{"compound": "ZrSiO4", "space_group": "No. 141", "system": "Ir-for-Si substitution", "method": "r²SCAN with HSE06 band edges", "remark": "spin-orbit coupling matters here, and is left out; less sure for a partly filled d or f shell; an unsure finite-size correction; a charge may not be stable; the host's gap may be too narrow", "transition level above valence band (-3/-4) [eV]": 5.12, "transition level below conduction band (-3/-4) [eV]": 1.33}
{"compound": "beta-Ga2O3", "space_group": "C2/m", "system": "interstitial H next to interstitial O, net spin 0 μB at charge +1 and 1 μB at charge 0", "method": "hybrid DFT (HSE06)", "remark": "one charge is never the lowest (negative U)", "transition level above valence band (+1/0) [eV]": 3.12, "transition level below conduction band (+1/0) [eV]": 1.09}